First-principles data

| crystal | symmetry | theory | electron-phonon coupling constant λ | electronic MFP λ_e (T = 300 K) [nm] | observed |
|---|---|---|---|---|---|
| L12 HfAl3 | Pm-3m | r2SCAN meta-GGA | 0.378 | 11.36 | - |
| Na | Im-3m | r2SCAN meta-GGA | 0.163 | 47.50 | electron–phonon coupling constant 0.16 (empirical, from tunnelling, Tc and specific heat) |